Calculated properties

optB86b-vdW predicts that P substituting for O in BNbO4 (F-43m) (1 in 16) has a total spin moment m_s of the cell of 1 μ_B and a maximum site-projected spin moment of 0.333 μ_B.
r2SCAN+rVV10 predicts that a neutral selenium interstitial in KCr₅Se₈ (C2/m) (28-site supercell) has a total spin moment m_s of the cell of 30 μ_B and a maximum site-projected spin moment of 3.123 μ_B.
r²SCAN gives a carbon substitutional on nitrogen (site 1 of 4) in Ba₂TaN₃ (C2/c) (1 of 12 replaced) a total spin moment m_s of the cell of 1 μ_B and a maximum site-projected spin moment of 0.377 μ_B.
r²SCAN predicts that B substituting for Sn in 2H-SnS2 (P-3m1) (1 in 9) has a total spin moment m_s of the cell of 1 μ_B and a maximum site-projected spin moment of 0.261 μ_B.
mBEEF predicts that a silicon substitutional on gallium in ScGaAl₂N₄ (Cmmm) (1 of 4 replaced) (remark: doubtful) has a total spin moment m_s of the cell of 0.435 μ_B and a maximum site-projected spin moment of 0.153 μ_B.
GGA-PBEsol gives an oxygen substitutional on fluorine (site 3 of 3) in BaSn₂F₅I (Pmma) (1 of 20 replaced) (remark: doubtful: the moment doesn't fit the electron count, so bands are partly filled on this k-mesh) a total spin moment m_s of the cell of 0.667 μ_B and a maximum site-projected spin moment of 0.093 μ_B.
GGA-PBEsol gives Re substituting for Sb (site 1 of 2) in hexagonal GeSb4Te7 (P-3m1) (1 in 12) (remark: doubtful) a total spin moment m_s of the cell of 0.434 μ_B and a maximum site-projected spin moment of 0.205 μ_B.
v2-sregTM predicts that a tellurium substitutional on iodine (site 2 of 3) in Zr₂I₅Cl (Amm2) (20% Te-doped) (remark: doubtful) has a total spin moment m_s of the cell of 0.497 μ_B and a maximum site-projected spin moment of 0.146 μ_B.
rVV10 predicts that a niobium substitutional on silicon in CuSiO₃ (Pmma) (25% Nb-doped) (remark: not the ground state) has a total spin moment m_s of the cell of 3 μ_B and a maximum site-projected spin moment of 0.514 μ_B.
r²SCAN predicts that a tungsten substitutional on vanadium in MnBiVO₅ (P1̄) (1 of 4 replaced) has a total spin moment m_s of the cell of 1 μ_B and a maximum site-projected spin moment of 4.287 μ_B.
HISS predicts that the neutral hydrogen interstitial in FeZnSnO₄ (Imma) (28-site supercell) has a total spin moment m_s of the cell of 16.19 μ_B and a maximum site-projected spin moment of 3.626 μ_B.
r2SCAN+D3(BJ)-ATM gives Se substituting for F in RbH2OF (Pnma) (1 in 8) a total spin moment m_s of the cell of 1 μ_B and a maximum site-projected spin moment of 0.484 μ_B.
TASK predicts that a neutral Hf vacancy in Sn2HfSiO6 (R3) (40-atom cell) (remark: doubtful: the moment doesn't fit the electron count, so bands are partly filled on this k-mesh) has a total spin moment m_s of the cell of 2.444 μ_B and a maximum site-projected spin moment of 0.232 μ_B.
r²SCAN gives a neutral Mg vacancy (site 1 of 4) in Mg2CdZnO4 (Pm) (32-atom cell) a total spin moment m_s of the cell of 2 μ_B and a maximum site-projected spin moment of 0.546 μ_B.
GGA-PBEsol gives Na substituting for Zn in wurtzite ZnS (P63mc) (1 in 18) (remark: doubtful) a total spin moment m_s of the cell of 0.201 μ_B and a maximum site-projected spin moment of 0.021 μ_B.
mBEEF predicts that a neutral antimony vacancy (site 1 of 5) in Ga₂Al₄AsSb₅ (C2) (36-site supercell) (remark: doubtful: the moment doesn't fit the electron count, so bands are partly filled on this k-mesh) has a total spin moment m_s of the cell of 0.833 μ_B and a maximum site-projected spin moment of 0.060 μ_B.
HSEsol predicts that a neutral La interstitial in SrLaCoH6 (F-43m) (36-atom cell) (remark: doubtful) has a total spin moment m_s of the cell of 11 μ_B.
GGA-PBEsol gives a neutral indium vacancy in In₂TiO₅ (Cmcm) (48-site supercell) a total spin moment m_s of the cell of 3 μ_B and a maximum site-projected spin moment of 0.468 μ_B.
r²SCAN gives a neutral barium vacancy (site 1 of 2) in Ba₃Ru₂NiO₉ (P3̄m1) (30-site supercell) (remark: not the ground state; doubtful) a total spin moment m_s of the cell of 3.998 μ_B and a maximum site-projected spin moment of 1.481 μ_B.
r2SCAN+D3(BJ) predicts that a neutral S vacancy (site 1 of 4) in Zr2TiVS8 (P-3m1) (36-atom cell) has a total spin moment m_s of the cell of 5 μ_B and a maximum site-projected spin moment of 1.292 μ_B.
HSE06 predicts that a phosphorus substitutional on selenium (site 1 of 2) in CdSe (Pmmn) (1 of 12 replaced) (remark: doubtful) has a total spin moment m_s of the cell of 0.000 μ_B and a maximum site-projected spin moment of 0.000 μ_B.
r2SCAN+rVV10 gives a tantalum substitutional on hafnium (site 4 of 4) in Hf₄ZrS₂Se₈ (P3m1) (1 of 12 replaced) (remark: doubtful: the moment doesn't fit the electron count, so bands are partly filled on this k-mesh) a total spin moment m_s of the cell of 0.584 μ_B and a maximum site-projected spin moment of 0.255 μ_B.
HSE06 predicts that a neutral nitrogen vacancy (next to 6 Zr) in HfZr₂V₂N₅ (R3̄m) (40-site supercell) has a total spin moment m_s of the cell of 15.18 μ_B and a maximum site-projected spin moment of 1.921 μ_B.
SOGGA predicts that a neutral iodine vacancy in a sheet of BaPbI (24-site supercell) (remark: doubtful) has a total spin moment m_s of the cell of 0.500 μ_B and a maximum site-projected spin moment of 0.022 μ_B.